Calculated properties

According to transition-state theory on HSE06-D3(BJ)//r²SCAN+rVV10, the reaction FC6H4NH2 → C6H5FN* + H* (by N-H scission, opening one of the surface's Si-O bonds) on non-crystalline SiO2 with 4.1 surface OH groups per square nanometer (1.45 nm² surface unit cell, gas-phase pressure of 10 Pa) (remark: r2SCAN+rVV10 missed its lab check on sticking probabilities; one patch of a glass that a learned potential made; the product can fall back, so it assumes a further step that takes 1 s; the slab has a lower form; with estimated vibrations) has a log10 of the net rate per site in s⁻¹, ignoring competing reactions (150 °C) of -10.6, a log10 of the net rate per site in s⁻¹, ignoring competing reactions (250 °C) of -10.0, a log10 of the net rate per site in s⁻¹, ignoring competing reactions (350 °C) of -10.7 and a log10 of the net rate per site in s⁻¹, ignoring competing reactions (450 °C) of -11.3.

At the transition-state theory on optB88-vdW//r²SCAN+rVV10 level, the reaction O-H* + HfCp(OMe)3 → O-Hf(OMe)3* + CpH (HfCp(OMe)3 = (cyclopentadienyl)trimethoxohafnium) on amorphous MoO3, OH coverage 4.1 nm⁻² (native MoOx model) (1.46 nm² surface unit cell, gas-phase pressure of 10 Pa) (remark: r2SCAN+rVV10 missed its lab check on sticking probabilities; includes a rearrangement of the surface; one patch of a glass that a learned potential made; with estimated vibrations) shows a log10 of the net rate per site in s⁻¹, ignoring competing reactions (150 °C) of 3.7, a log10 of the net rate per site in s⁻¹, ignoring competing reactions (250 °C) of 4.1, a log10 of the net rate per site in s⁻¹, ignoring competing reactions (350 °C) of 4.0 and a log10 of the net rate per site in s⁻¹, ignoring competing reactions (450 °C) of 3.3.

At the transition-state theory on optB88-vdW//r²SCAN+rVV10 level, the reaction [C2H5O]* + Ru(PhEt)(Et-chd) → [C2H5O]Ru(PhEt)* + Et-chd (Ru(PhEt)(Et-chd) = (1-ethyl-1,4-cyclohexadiene)(ethylbenzene)ruthenium) at a full inhibitor layer of ethanol (bound by EtOH → C2H5O* + ½ H2; 6.7 per nm²) on bare TiN(100) (1.78 nm² cell, gas at 10 Pa) (remark: not checked against measurements; from a constrained structure, not a true saddle; its electronic state is in doubt; the final products' energy is unknown; with estimated vibrations) shows a log10 of the net rate per site in s⁻¹, ignoring competing reactions (150 °C) of -63.1, a log10 of the net rate per site in s⁻¹, ignoring competing reactions (250 °C) of -51.3 and a log10 of the net rate per site in s⁻¹, ignoring competing reactions (350 °C) of -43.3.

At the transition-state theory on r²SCAN+rVV10 level, the reaction C3H9OSi* + H2 → C3H10OSi + H* at a full inhibitor layer of (dimethylamino)trimethylsilane (bound by SiMe3(NMe2) + H* → SiC3H9* + C2H7N; 2.7 per nm²) on amorphous Al2O3 with 7.2 OH per nm² (1.11 nm² cell, gas at 10 Pa) (remark: this method missed its lab check on layers' densities and losses; one patch of a glass that a learned potential made; the slab has a lower form) shows a log10 of the net rate per site in s⁻¹, ignoring competing reactions (150 °C) of -20.6, a log10 of the net rate per site in s⁻¹, ignoring competing reactions (250 °C) of -16.1, a log10 of the net rate per site in s⁻¹, ignoring competing reactions (350 °C) of -13.1 and a log10 of the net rate per site in s⁻¹, ignoring competing reactions (450 °C) of -11.0.

According to transition-state theory on r²SCAN+rVV10, the reaction Mo(MeCp)(CO)2(NO) → Mo(MeCp)(CO)(NO)* + CO (Mo(MeCp)(CO)2(NO) = dicarbonyl(methylcyclopentadienyl)(nitrosyl)molybdenum) at a full inhibitor layer of acetylacetone (enol) (bound by Hacac + NH2* → C5H7O2* + NH3; 3.4 per nm²), less one molecule per cell, on amorphous Si3N4, surface groups: 4.3 NH2/nm² + 4.3 NH/nm² (1.16 nm² surface unit cell, gas-phase pressure of 10 Pa) (remark: not checked against measurements; an unconfirmed saddle; its edge-sharing tetrahedra may be unusually reactive; one patch of a glass that a learned potential made; the slab has a lower form; with estimated vibrations) has a log10 of the net rate per site in s⁻¹, ignoring competing reactions (150 °C) of -22.1, a log10 of the net rate per site in s⁻¹, ignoring competing reactions (250 °C) of -18.2 and a log10 of the net rate per site in s⁻¹, ignoring competing reactions (350 °C) of -15.5.

At the transition-state theory on ωB97M-V//r²SCAN+rVV10 level, the reaction O-H* + HfCp2Me2 → O-Hf(C5H5)2Me* + CH4 (HfCp2Me2 = bis(cyclopentadienyl)dimethylhafnium) at a full inhibitor layer of bis(dimethylamino)dimethylsilane (bound by SiMe2(NMe2)2 + H* → SiC4H12N* + C2H7N; 1.7 per nm²) on amorphous HfO2 with 6.7 OH per nm² (1.19 nm² cell, gas at 10 Pa) (remark: not checked against measurements; one patch of a glass that a learned potential made; with estimated vibrations) shows a log10 of the net rate per site in s⁻¹, ignoring competing reactions (150 °C) of -18.4, a log10 of the net rate per site in s⁻¹, ignoring competing reactions (250 °C) of -15.4 and a log10 of the net rate per site in s⁻¹, ignoring competing reactions (350 °C) of -13.3.

According to transition-state theory on rev-vdW-DF2//r²SCAN+rVV10, the reaction HfCl4 → HfCl3* + Cl* on bare Cu(110) (1.08 nm² cell, gas at 10 Pa) (remark: this method missed its lab check on sticking probabilities; the product can fall back, so it assumes a further step that takes 1 s; the saddle may be that of another motion) has a log10 of the net rate per site in s⁻¹, ignoring competing reactions (150 °C) of -3.9, a log10 of the net rate per site in s⁻¹, ignoring competing reactions (250 °C) of -2.9, a log10 of the net rate per site in s⁻¹, ignoring competing reactions (350 °C) of -2.4 and a log10 of the net rate per site in s⁻¹, ignoring competing reactions (450 °C) of -3.4.

According to transition-state theory on r²SCAN+rVV10, the reaction Hf(NMe2)4 → C8H23HfN4* + H* (by C-H scission; Hf(NMe2)4 = tetrakis(dimethylamido)hafnium) at a full inhibitor layer of butanoic acid (bound by nPrCOOH → C4H7O2* + ½ H2; 6.3 per nm²), less one molecule per cell, on bare Ru(0001) (1.57 nm² cell, gas at 10 Pa) (remark: not checked against measurements; a product has no bond to the surface, and might desorb; assumes that the H is carried off; with estimated vibrations) has a log10 of the net rate per site in s⁻¹, ignoring competing reactions (150 °C) of -25.1, a log10 of the net rate per site in s⁻¹, ignoring competing reactions (250 °C) of -21.6 and a log10 of the net rate per site in s⁻¹, ignoring competing reactions (350 °C) of -19.2.